thallium gold sulfide (TlAuS) [Pmma]
functional: r²SCAN+rVV10
computed direct gap E_g^dir: 0.43 eV